## Ba3Y2O6 (I4/mmm), Cl on O's site, site 4e at 0 0 0.3, in the growth that favours it most
r2SCAN with HSE06 band edges results
remark: further charges may be stable
ΔEf(q = +1) with the Fermi energy at the VBM: -2.20 eV

## AgAlTeSe (I212121, #24), Mn-on-Al substitution, at the defect's most favorable μ limit
r2SCAN+rVV10 with HSE06 band edges results
remark: further charges may be stable
ΔHf (EF = E_VBM + Eg/2): 0.53 eV

## LaHf2Co9 (R-3m, #166)
r2SCAN + SOC results
MAE density: 1.40 MJ/m³
anisotropy energy E_ani: 0.16 meV per magnetic atom
magnetic anisotropy field HK: 4.3 T
magnetic hardness parameter: 1.63
theoretical maximum energy product: 132 kJ/m³

## V2Ni3Rh4 (C2/m, #12)
r2SCAN + SOC results
m_orb(V) for M ∥ [0.55 0 1]: -0.006 Bohr magnetons

## Zr3AuZn3 (Imm2, #44), 197Au Mössbauer spectrum
r2SCAN results
QS(Au): 3.82 mm/s
Au-site Vzz: 35.9 ×10²¹ V/m²
ηQ(Au): 0.13

## Au2Zn (I4/mmm, #139), 197Au Mössbauer spectrum
r2SCAN results
QS(Au): 0.35 mm/s
Au-site Vzz: 3.28 ×10²¹ V/m²
ηQ(Au): 0.00

## Dion–Jacobson CsBiNb2O7
r2SCAN results
root mean square displacement (RMSD) of Cs along the crystallographic a axis at 298 K: 0.163 Å
rms displacement of Cs along the b axis at 298 K: 0.116 Å
u_rms of Cs along c at 298 K: 0.122 Å
root mean square displacement (RMSD) of Bi along the crystallographic a axis at 298 K: 0.109 Å
rms displacement of Bi along the b axis at 298 K: 0.083 Å
u_rms of Bi along c at 298 K: 0.074 Å

## BaAu2AlSe4 (I222, #23)
r2SCAN+rVV10 results
magnitude of CQ(Au): 289 MHz
Au NQR frequency ν_NQR (highest line): 145 MHz

## Ba3NiO4 (R-3, #148)
r2SCAN+U results
nearest-neighbour bond length d(Ni–O): 1.85 Å
nearest-neighbour bond length d(Ba–O): 2.74 Å

## K2TcN3 (Cmcm)
r2SCAN shifted to the HSE06 gap results
absorption coefficient at 589 nm from direct transitions: 17 per μm

## Ca2LaPd (Cmcm)
r2SCAN results
plasma frequency ωp: 1.70 eV
Fermi velocity vF (rms): 2.16 ×10⁵ m/s
resistivity–mean free path product (ρλ): 39.0 ×10⁻¹⁶ Ω m²
min. plasma freq.: 1.45 eV
maximum plasma frequency: 1.92 eV
resistivity × MFP along the best axis: 29.4 ×10⁻¹⁶ Ω m²

## alpha-silver(II) sulfate (C2/c, #15)
r2SCAN shifted to the HSE06 gap results
n(589 nm): 4.86

## La3FeSiS7 (P63)
r2SCAN results
lowest magnon propagation speed: 0.82 km s⁻¹

## β-gallium(III) oxide (C2/m, #12), Hf-on-Ga substitution neighboring an O monovacancy
r2SCAN results
E_bind (energy cost of separating the pair) for (Hf_Ga–V_O)⁺¹ from Hf_Ga⁺¹ + V_O⁰: -0.55 eV

## HfTa(PO4)3 (R3c, #161), calculated at 300 K
r2SCAN results
percentage contribution of four-phonon processes to the scattering of heat-carrying phonons: 17
percent of lattice heat conduction due to interband phonon tunneling: 38

## V3SiC (Pnma)
r2SCAN results
lowest volume plasmon energy Ep: 21.44 eV
width of the hyperbolic region: 0.00 eV

## Cu2HfTe2S (C2/m, #12), S monovacancy
HSE06 results
remark: further charges may be stable
transition level ε(+2/0) measured from the VBM: 0.05 eV
transition level ε(+2/0) measured down from the CBM: 0.36 eV

## Ba2ZnO3 (C2/c, #15), Cl-on-O substitution, Wyckoff site 8f, x = 0.18, y = 0.33, z = 0.87, optimal growth conditions for forming this defect
r2SCAN with HSE06 band edges results
remark: further charges may be stable
ΔHf (EF = E_VBM + Eg/2): 1.09 eV

## CePt2In (P63/mmc, #194)
r2SCAN results
Pt-site Vzz: -3.48 ×10²¹ V/m²
ηQ(Pt): 0.02

## ordered Mg0.2Cd0.8Te (R3m, #160), n-type carriers
HSE06 + SOC results
maximum power factor divided by relaxation time at 300 K: 1.3 ×10¹⁰ W/(m K² s)
maximum power factor divided by relaxation time at 600 K: 3.6 ×10¹⁰ W/(m K² s)
maximum power factor divided by relaxation time at 900 K: 6.3 ×10¹⁰ W/(m K² s)

## FeNi3 (Pmmm, #47)
r2SCAN + SOC results
m_orb(Fe) for M ∥ b: 0.050 Bohr magnetons
m_orb(Fe) for M ∥ c: 0.056 Bohr magnetons

## CePd2Ge2 (I4/mmm, #139)
r2SCAN results
phonon cutoff frequency: 244 cm^-1
average phonon frequency ⟨ω⟩: 128 cm^-1
Debye temperature from the mean phonon frequency: 245 K
width of the widest forbidden frequency range between phonon bands: 23 cm^-1
vibrational zero-point energy: 23.7 meV per atom
specific heat at constant volume at 298 K: 0.241 kJ/(kg K)

## Cs3Mn2InBr9 (P-3m1)
r2SCAN results
Néel temperature: 131 K
molecular-field ordering temperature: 187 K
Weiss constant θ: 42 K
spin-wave velocity along the fastest direction: 9.1 km s⁻¹

## tetragonal ZnGeAs2(100) deposited on tetragonal ZnSiAs2(100), fit 3
r2SCAN+rVV10 results
interfacial dipole shift: -0.62 eV

## CoNi5Rh2 (I4/mmm, #139)
r2SCAN + SOC results
MAE density: 0.82 MJ/m³
anisotropy energy E_ani: 0.079 meV per magnetic atom
magnetic anisotropy field HK: 2.2 T
magnetic hardness parameter: 1.06
theoretical maximum energy product: 182 kJ/m³

## a-Sc0.9Hf0.1O1.55 gate dielectric on monolayer MoS2
r2SCAN results
remark: a learned potential made the glass; this method failed its lab check
density of the dielectric: 4.372 g/cc
optical dielectric constant of the insulator: 4.214

## Rb6OBr3 (R-3c, #167)
r2SCAN+rVV10 results
energy above the convex hull: 12 meV per atom
energy of cohesion: 2.76 eV per atom
density: 3.29 g/cc

## Mn6RuIr (P4/m, #83)
r2SCAN results
Ru-site Vzz: -0.30 ×10²¹ V/m²
magnitude of CQ(Ru): 3.39 MHz
Ru NQR frequency ν_NQR (highest line): 1.02 MHz
Ir-site Vzz: 1.06 ×10²¹ V/m²
ηQ(Ir): 0.00

## NiV3O8 (P1, #1)
r2SCAN+U results
vibrational entropy S_vib at T = 50 K: 7 J/(mol K)

## amorphous Ge10Te90
r2SCAN with HSE06's shift results
remark: a learned potential made the glass
n at 1550 nm: 4.758

## a-Ti0.7La0.3O1.85 gate dielectric on GaN
r2SCAN results
remark: a learned potential made the glass
density of the dielectric: 4.310 g/cc
optical dielectric constant of the insulator: 4.417

## LaTiIr (P4/nmm)
r2SCAN results
La-site Vzz: 2.23 ×10²¹ V/m²
magnitude of CQ(La): 11.1 MHz
La NQR frequency ν_NQR (highest line): 2.38 MHz